First-principles data

| compound | space group | case | method | remark | result |
|---|---|---|---|---|---|
| a-HfO<sub>2</sub>/a-In<sub>2</sub>O<sub>3</sub> stack | - | O vacancy with 2 N in place of 2 O beside it (charge +2; 0.6 Å into the amorphous In2O3 from the interface; nearest its centre are Hf at 1.5 Å, N at 1.9 Å and N at 1.9 Å) in a stack | PBEsol on HSE06 geometries | atoms' shifts narrowly missed their lab check; one small model of the interface; includes a wider rearrangement of the stack | initial-state O 1s binding-energy shift caused by the defect (one atom 4.5 Å from the defect's centre) 0.27 eV |
| amorphous In-Zn oxide (In:Zn = 2:1) | - | In atom (bonded to 5 O; 2.54 Å from the defect) at interstitial H (charge +1; as a hydroxyl; nearest metals In at 2.5 Å, In at 2.6 Å, Zn at 2.7 Å, In at 2.8 Å and Zn at 2.9 Å) | r2SCAN | such values missed their lab check, which had only other elements; a learned potential made the glass | quadrupole coupling C_Q of ¹¹⁵In -50 MHz; field-gradient asymmetry η 0.22 |
| amorphous SiO2 of ordinary density, built by bond switching | - | one HCl molecule, at one cell's bottleneck, in a ring of 7 Si and 7 O atoms, centred 2.13 Å from the nearest atom of the undisturbed glass, closest contact H to O 1.65 Å | transition-state theory on r2SCAN+rVV10 | not checked against measurements; the glass is a bond-switching model; uncertain by an order of magnitude or more; a real film may be far more permeable | log10 of the permeability in mol/(m s Pa) (that cell's, dilute gas, 200 °C) -31.2; log10 of the permeability in mol/(m s Pa) (that cell's, dilute gas, 400 °C) -26.6; log10 of the permeability in mol/(m s Pa) (that cell's, dilute gas, 900 °C) -21.8 |
| SiGe (F-43m) at a substitutional O doping level of 3.7×10²⁰ cm⁻³ (Ge-site dopant fraction x = 1.56%) | - | ordered alloy, periodic array of neutral dopants, at the undoped r2SCAN lattice, site symmetry mm2, no spin-orbit coupling | LAK on r2SCAN geometries | not checked against measurements | shift of the valence band edge on doping (aligned at the host's cores) -0.045 eV; spectral weight kept by the valence band edge 88 %; share of the valence band edge on O 0.4 %; shift of the conduction band edge on doping (aligned at the host's cores) -0.045 eV; spectral weight kept by the conduction band edge 78 %; share of the conduction band edge on O 2.1 % |
| o-hafnia | Pca2<sub>1</sub>, no. 29 | Zr-on-Hf substitution | HSE06 | the carriers may be the host's own; a charge may not be stable; a further charge may be stable | lowest stable charge -4 e |
| a-InGaZnO (In:Ga:Zn = 1:2:1) | - | O atom (bonded to 1 In, 1 Ga and 1 Zn; 3.59 Å from the defect) at an O vacancy (charge +2; the missing O was bonded to 1 In, 1 Ga and 1 Zn; nearest metals In at 2.1 Å, Zn at 2.3 Å, Ga at 2.6 Å, Ga at 3.7 Å and Ga at 3.9 Å) | LAK on r2SCAN geometries | such values missed their lab check; a learned potential made the glass | quadrupole coupling C_Q of ¹⁷O 5.51 MHz |
| Nb_i in amorphous Si<sub>3</sub>N<sub>4</sub> | - | q = 0, mean over supercells | HSE06 on r2SCAN geometries | not checked against measurements; a learned potential made the glass; an electronic state is unsure; the guest binds to a flaw of the glass in some cells; a lower path may be missing | barrier to migrate 10 Å from its lowest site 4.87 eV |
| bare Mo(110) surface | - | band of the antisymmetric W-C stretch of C bonded to O and W (one mode per cell) at the reacting site after the step W(CO)6 → W(CO)5* + CO*, cell area 1.1 nm² | r2SCAN+rVV10 | not checked against measurements; the product may have lower forms | infrared intensity (per cell, field normal to the surface) 0.1 km/mol |
| GaN (gallium(III) nitride) | - | Mn-on-Ga substitution next to a F-on-N substitution, charge -1, spin 5/2, about C1 symmetry, nucleus: Ga with 4 N at 1.92 to 1.95 Å, 3.24 Å from the atom with the most spin | r2SCAN on HSE06 geometries | the isotropic part lacks core polarization; in a test radical the isotropic part was over 25% off the all-electron value | isotropic ⁶⁹Ga hyperfine coupling a 12.5 MHz; axial ⁶⁹Ga hyperfine coupling b (A∥ = a + 2b) 0.71 MHz |
| a-InGaZnO (In:Ga:Zn = 1:1:2) | - | In atom (bonded to 5 O; to 6 O without the defect; 2.31 Å from the defect) at an O vacancy (charge +2; the missing O was bonded to 2 In and 2 Zn; nearest metals Zn at 2.3 Å, In at 2.3 Å, In at 2.4 Å, Zn at 2.9 Å and Zn at 3.2 Å) | HSE06 on r2SCAN geometries | such values missed their lab check, which had only other elements; a learned potential made the glass; includes a lasting rearrangement of the glass | quadrupole coupling C_Q of ¹¹⁵In -318 MHz |
| β-Si3N4 | P63/m | P on N's site, 6h N site, charge -2, P relaxed off the site, no free-carrier scattering, 1e20 defects/cm³, averaged over directions | HSE06 (partly with r2SCAN force constants) + T-matrix and Boltzmann transport | the same calculation in r2SCAN missed its lab check on dopants that give free carriers; the defect's scattering is probably a little low; this method makes the pure crystal's conductivity far too high | added thermal resistivity at 300 K 7.5 m K/kW |
| a-InGaZnO (In:Ga:Zn = 2:1:2) | - | O atom (bonded to 3 In and 1 Zn; 2.52 Å from the defect) at interstitial H (charge -1; as H on metal; nearest metals In at 1.8 Å, In at 2.2 Å, Ga at 2.7 Å, Zn at 2.8 Å and Ga at 2.9 Å) | r2SCAN | such values missed their lab check; a learned potential made the glass; usually not the lowest form at this charge; the sign means little, as η is near 1 | quadrupole coupling C_Q of ¹⁷O 1.70 MHz; field-gradient asymmetry η 0.90 |
| dimerized Si(100) (2×1) with a monolayer of F, one on each dimer atom | - | C atom (bonded to 3 H and N; C-N 1.47 Å; one of 3 alike) of intact adsorbed HfCp(NMe2)3, adsorbate coverage of 0.85 per nm² | PBEsol ΔSCF on r2SCAN+rVV10 geometries | not checked against measurements; partly dissociated, with a bond stretched by over 18%; at best metastable, as a reacted form is lower | core-level C 1s binding-energy shift (relative to C bonded to 3 H and N in gaseous HfCp(NMe2)3) 0.47 eV |
| rock-salt CaO supercell with 8 of its 16 Ca atoms replaced by Sr | - | single SQS, zero stress, space group P1, pseudocubic axes with a ≤ b ≤ c | LDA | the same calculation in r2SCAN+rVV10 missed its lab check | soft-mode frequency along a 155 cm-1; soft-mode frequency along b 179 cm-1; soft-mode frequency along c 174 cm-1; soft-mode share of the ionic permittivity along a 0.14; soft-mode share of the ionic permittivity along b 0.13; soft-mode share of the ionic permittivity along c 0.21 |
| hydrogen-terminated germanium (111) with one hydrogen atom on every surface atom | - | band of the Ge-H stretch of GeH bonded to three Ge (5 modes per cell) at the reacting site before the step Ge-H* + SiMe3(NMe2) → Ge-SiMe3* + HNMe2, cell area 1.2 nm² | rev-vdW-DF2 | not checked against measurements | infrared intensity (per cell, field normal to the surface) 120 km/mol |
| reaction Ti(N(CH3)2)2Cl2* + H* → Ti(N(CH3)2)2Cl* + HCl* on Si-terminated C54-TiSi2(111) precovered with 13.9 H per nm² | - | surface cell area 1.36 nm² | harmonic transition-state theory on r2SCAN+rVV10//rev-vdW-DF2 | the same calculation in rev-vdW-DF2 missed its lab check on clean surfaces' barriers; the surface itself rearranges; the barrier may be too high, as the path starts above the reactants' lowest state; the layer rearranges into a higher form than its reference, and a lower one may exist; may include a further rebuilding of the surface; may be too fast, as any rise to the separated fragments isn't counted | log10 of the forward rate constant in s⁻¹ (200 °C, per site at unit coverages) -11.5; log10 of the forward rate constant in s⁻¹ (300 °C, per site at unit coverages) -7.2; log10 of the forward rate constant in s⁻¹ (400 °C, per site at unit coverages) -4.1 |
| wurtzite-structure ZnO with 8.33% of its cation sites occupied by Cd | - | (0001)-oriented film at +1% biaxial strain, single Zn<sub>44</sub>Cd<sub>4</sub>O<sub>48</sub> special quasirandom structure | PBEsol | the same calculation in r2SCAN+rVV10 missed its lab check; the gap is narrow, which makes responses unsure | optical permittivity perpendicular to c 5.69; optical permittivity along c 5.63 |
| Si<sub>3</sub>N<sub>4</sub> on the polar planes of Al<sub>0.25</sub>Ga<sub>0.75</sub>N | - | N atom (bonded to 2 H at 1.03 to 1.04 Å, 1 Si at 1.79 Å and 1 Ga at 1.99 Å; bonded to the added H; 1.2 Å into the amorphous Si3N4 from the interface at the metal face (0001) of Al0.25Ga0.75N) at interstitial H (charge +1; 1.8 Å into the amorphous Si3N4 from the interface at the metal face (0001) of Al0.25Ga0.75N) in a stack | PBEsol ΔSCF on HSE06 geometries | atoms' shifts narrowly missed their lab check; one small model of the interface; includes a wider rearrangement of the stack; a bond of the stack has broken; not converged with the cell's size | core-level N 1s binding-energy shift (relative to the same atom without the defect) 0.05 eV; initial-state part of the N 1s shift (relative to the same atom without the defect) -0.49 eV |
| indium gallium oxide (amorphous, 3 In per 1 Ga) | - | O atom (neighbours Ga at 1.91 Å (which has 4 O), In at 2.25 Å (5 O), In at 2.26 Å (5 O), In at 2.53 Å (6 O); 3.18 Å from the defect) at an O vacancy (charge +2; the missing O was bonded to 2 In and 2 Ga; nearest metals Ga at 2.3 Å, In at 2.3 Å, Ga at 2.4 Å, In at 2.6 Å and Ga at 3.4 Å), spectral broadening 1 eV, measured ZnO peak used as the energy calibration standard | LAK with a full core hole on r2SCAN geometries | not checked against measurements; a learned potential made the glass; includes a lasting rearrangement of the glass | peak cross-section of the O K-edge absorption (1st of 2 peaks) 1.33 Mb; peak cross-section of the O K-edge absorption (2nd of 2 peaks) 0.67 Mb |
| MoS<sub>2</sub> (molybdenum disulphide) | - | Mo PKA, 2H, bonded to 6 S, 150-atom periodic cell, 0 K, lattice optimised with r2SCAN+rVV10, four-index PKA direction [-1 0.5 0.5 0.29], 24° from the closest bond, path 1.0 Å from the S atom lying 2.2 Å ahead, E<sub>R</sub> = 20.6 eV (single run) | r2SCAN molecular dynamics | - | number of vacant Mo sites left 1; number of vacant S sites left 0.00; number of atoms left out of place (interstitial, shifted or on another element's site) 1; number of atoms that took a like atom's site 0.00; final distance of the struck atom from its site 3.1 Å |
| amorphous Al2O3 on amorphous In3GaZn2O8 | - | Zn atom (bonded to 3 O at 1.84 to 2.02 Å; 3.5 Å from the defect's centre; 0.3 Å into the amorphous In3GaZn2O8 from the interface) at an In vacancy with added 2 H (charge -1; 2.0 Å into the amorphous In3GaZn2O8 from the interface) in a stack | PBEsol ΔSCF on HSE06 geometries | atoms' shifts narrowly missed their lab check; one small model of the interface | core-level Zn 2p binding-energy shift (relative to the same atom without the defect) -0.17 eV; initial-state part of the Zn 2p shift (relative to the same atom without the defect) -0.20 eV; final-state (screening) part of the Zn 2p shift (relative to the same atom without the defect) 0.03 eV |
| amorphous In-Ga-Zn oxide (In:Ga:Zn = 1:3:6) | - | Ga atom (neighbours O at 1.87, 1.89, 1.95 and 2.00 Å; nearest metal Ga at 2.68 Å; 3.56 Å from the defect) at an O vacancy holding one H (charge 0; as H on metal; the missing O was bonded to 1 Ga and 3 Zn; nearest metals Zn at 1.5 Å, Ga at 2.0 Å, Zn at 2.5 Å, Ga at 3.1 Å and Zn at 3.1 Å) | HSE06 on r2SCAN geometries | a learned potential made the glass; this form is never the stable one in HSE06 | net s spin on the atom (in its PAW sphere) 0.020 electrons; net p spin on the atom (in its PAW sphere) 0.039 electrons; net d spin on the atom (in its PAW sphere) 0.019 electrons |
| monoclinic ZrO<sub>2</sub>(-111) hydroxylated to 4.5 bridged OH groups/nm² | - | surface Zr atom (bonded to 6 O, and to N of the adsorbate; 1.6 Å below the adsorbate-free surface's top heavy atom) beside intact adsorbed N2H4, adsorbate coverage of 0.75 per nm² | HSE06 ΔSCF on r2SCAN+rVV10 geometries | its lab check passed, but had no case like this; less sure for a transition metal in a compound | core-level Zr 3d5/2 binding-energy shift (relative to the substrate's own line) -0.28 eV |
| Re transport along the (11-21)/[1-100] symmetric tilt grain boundary in hexagonal close-packed Ru | - | - | r2SCAN | this method missed its lab check | energy of the substitutional Re above the most stable state of Re there 0.00 eV; energy of the pair of substitutional Re and a vacancy on Ru sites above the most stable state of Re there 1.85 eV |